Crystal, Space group, System, Theory, Remark, Result
ordered Hf0.5Zr0.5O2, Pc, "Ga_Hf–W_Hf complex, polar orthorhombic phase, Hf and Zr in alternate (001) planes, charge -2, spin 3/2, about C1 symmetry, nucleus: Hf with 7 O at 2.04 to 2.26 Å, 3.43 Å from the atom with the most spin", HSE06, hardly checked against measurements for such a metal; the isotropic part lacks core polarization, ¹⁷⁷Hf principal hyperfine coupling constant (smallest in magnitude) 4.07 MHz; ¹⁷⁷Hf A-tensor eigenvalue of intermediate magnitude 4.34 MHz; principal component of A(¹⁷⁷Hf) with the largest absolute value 4.78 MHz
an extra Pt atom in amorphous Ti42Si8N50, -, "relaxed from the largest voids, mean over sites", r²SCAN, a learned potential made the glass, "Bader effective charge of Pt at the easiest hop's saddle, positive for electron loss -1.07 e; atomic volume of Pt from Bader analysis, saddle point of the easiest hop 26.2 Å^3; magnetic moment on Pt at the transition state for the lowest-energy-barrier hop 0 Bohr magnetons; NN distance of Pt (saddle point, lowest-barrier hop) 2.20 Å"
Cu2O, Pn-3m, "Zn_Cu–Zn_Cu complex, most favourable atomic arrangement for each defect charge", DD-r²SCAN, the pair may not be bound; not checked against measurements, "relaxation volume (charge state +2, electron reservoir at the VBM) 3.2 Å^3; defect relaxation volume in charge state +2 at EF = E_CBM 9.9 Å^3; lower bound over defect orientations of the formation energy change per unit tensile biaxial strain in the (001) plane, charge +2, Fermi level at VBM -20 meV/%; maximum dE_f/dε over defect orientations for biaxial tensile strain in the (001) plane, q = +2, EF at the VBM 0 meV/%; minimum ∂E_form/∂ε over orientations, uniaxial tension along [110] with lateral relaxation, charge state +2, Fermi level at Ev -11 meV/%; maximum strain derivative of the defect formation energy over orientations, uniaxial tension along [110], charge state +2, Fermi level at the VBM 0 meV/%"
adsorbed 3-atom Fe cluster on hydroxylated monoclinic-phase HfO2(-111) carrying 2.3 terminal and 2.3 bridging OH per nm², -, "lowest-energy structure found, unreacted with the surface", rev-vdW-DF2, the same calculation in r2SCAN+rVV10 missed its lab check; rests on an intact structure that is metastable against reacting with the surface, per-atom dissociation energy of the supported cluster into isolated adatoms 1.07 eV; E/atom above the bulk metal 2.15 eV; binding energy per atom relative to free atoms (positive = bound) 2.88 eV
a-InGaO (In:Ga = 1:5), -, "O atom (neighbours Ga at 1.83 Å (which has 4 O), Ga at 1.87 Å (4 O), Ga at 1.87 Å (4 O)), non-defective cell, melt-quench realization 8, spectrum broadened by 1 eV, photon energies calibrated using the experimental ZnO peak", r²SCAN with half a core hole, not checked against measurements; a learned potential made the glass, O K-edge peak absorption cross section (single peak) 1.20 Mb
a-GaZnO (Ga:Zn = 1:5), -, "60 Zn atoms, no defects, quench #5", r²SCAN, not checked against measurements; a learned potential made the glass, width (standard deviation) of the distribution of initial-state 1s shifts over zinc atoms 0.28 eV; minimum initial-state Zn 1s binding energy shift relative to the mean -0.66 eV; highest Zn 1s binding energy shift from the atoms' average in the initial-state approximation 0.81 eV
proton-transfer transition state of the gas-phase ligand exchange IrCl3 + HN(CH3)2 → Ir(N(CH3)2)Cl2 + HCl, -, on the singlet surface, ωB97X-D3(BJ), -, interatomic distance R(H-Cl) of the incipient bond 1.31 Å; Mayer bond index for the forming H-Cl bond 0.89
TiSi, Pnma, "randomly placed interstitial O atoms, 12.0 per 100 lattice sites, atoms at rest, averaged over directions", LDA + Kubo-Greenwood on PBEsol geometries, "not checked against measurements; may be somewhat high, as the method gives the perfect crystal a resistivity too; the host has few or slow carriers, so it may be off severalfold; a cell changed shape, which a film might not allow", residual electrical resistivity 210 micro-ohm cm; residual electrical resistivity normalized by defect concentration 18 μΩ cm per % of sites